DFT results

formula	symmetry	case	expt.	functional	calculated energy gap [eV]
LaTaN2O	Pmc21	-	LaTaN2O (perovskite): optical gap 2.0 eV (powder, from absorption onset wavelength, diffuse reflectance)	HSE06	2.02
YO2	C2/m	-	-	PBEsol0+SOC	6.40
rubidium hydrosulfide	I4mm, tetragonal	-	-	HSE06	3.89
HfNi2Si2	I4/mmm, tetragonal	at 10 GPa	-	r2SCAN-L	0.00
sodium ozonide	Imm2, orthorhombic	-	-	AM05	0.00
Hf2WB2	P4/mbm	-	-	HISS+SOC	0.00
Na2CsNbO4	I-42m, tetragonal	-	-	DD-RSH-CAM	7.59
tetragonal barium molybdate	-	-	optical gap 4.5 eV (scheelite, powder, ball-milled 5 h at 500 rpm, crystallite size 24 nm, UV-Vis absorption)	HSE06	5.60
MgSb2	Pna21, orthorhombic	-	-	MS2	1.19
zinc-blende CdTe	F-43m	-2% biaxial strain in the (110) plane	unstrained CdTe (sphalerite, F-43m): band gap 1.5 eV (at Γ)	HSE06	1.49
LiYPdSn	F-43m, cubic	-	-	LDA	0.46
PbSiO4	C2221, orthorhombic	on the lattice of SnSiO4	-	HSE06	3.06